Crystal & Symmetry & Case & Theory & Calculated energy gap [eV] \\
\hline
Br4Cs5I & C2/m, monoclinic & start: r²SCAN & GW (G₀W₀@r2SCAN) & 6.9 \\
potassium auride & I4/mmm, tetragonal & - & rev-vdW-DF2 & 0.9 \\
potassium pentafluoroaluminate & P4/mmm, tetragonal & - & HSE & 8.7 \\
K4P2Zn & R-3m, rhombohedral & - & DD-r2SCANH with spin-orbit coupling & 2.4 \\